Simulation summary

ordered W0.5Mo0.5(0 1 0) surface in No. 67, 4.4 Å film
functional: DFT-PBEsol
near-Fermi-level density of states (DOS, window half-width ≈ 0.2 eV): 0.976 states/eV per atom